Within HSE06, an Ag atom occupying a Si lattice site in beta-SiC (3C polytype, charge -2, spin 1/2, about C3v symmetry, nucleus: Si with 4 C at 1.82 to 1.90 Å, 4.97 Å from the atom with the most spin, mean of 3 alike) (remark: the isotropic part lacks core polarization) is found to have an isotropic hyperfine interaction with the ²⁹Si nucleus of -3.53 MHz and a ²⁹Si dipolar hyperfine coupling T (A∥ = a_iso + 2T) of -0.82 MHz.
Within r²SCAN on HSE06 geometries, a pair made of substitutional Sn and a Ni interstitial in Si (charge +1, spin 1/2, about Cs symmetry, nucleus: Si with 4 Si at 2.34 to 2.47 Å and 1 Ni at 2.37 Å, 2.37 Å from the atom with the most spin, mean of 2 alike) (remark: sensitive to the k-mesh; the isotropic part lacks core polarization) is found to have an isotropic hyperfine interaction with the ²⁹Si nucleus of 3.09 MHz and a ²⁹Si dipolar hyperfine coupling T (A∥ = a_iso + 2T) of -2.51 MHz.